First-principles data

Q: What does optB88-vdW//PBE0-D3(BJ) give for the gas-phase reaction NHNH → NHN + H (remark: not checked against measurements)?
A: The molar enthalpy of reaction at 298 K is 255.4 kJ mol⁻¹.

Q: What does B2GP-PLYP-D3(BJ)//ωB97X-D3(BJ) give for the gas-phase dissociative ionization e⁻ + MoOCl2 → MoOCl + Cl⁺ + 2 e⁻ (remark: not checked against measurements)?
A: The Eth (thermochemical, 0 K) is 17.33 eV.

Task: estimate the r2SCAN+rVV10//rev-vdW-DF2 result for CH2CO adsorbed on Rh(111) (remark: the same calculation in rev-vdW-DF2 missed its lab check on binding energies; the slab's lower magnetic state isn't used).
Answer: ΔG of adsorption at 200 °C and a pressure of 10 Pa, harmonic adsorbate model -0.73 eV, ΔG of adsorption at 300 °C and a pressure of 10 Pa, harmonic adsorbate model -0.46 eV and ΔG of adsorption at 400 °C and a pressure of 10 Pa, harmonic adsorbate model -0.19 eV

Q: What does HISS give for a Si dangling bond (backed by three Si, a centre of the Pb family) near the interface of SiO2/Si(001) interface (model 4) (distance from interface 1 into the Si: 1.3 Å) (remark: one site in one model; the same calculation in HSE06 failed its lab check)?
A: The effective correlation energy U for defect charge q = 0 is 1.41 eV.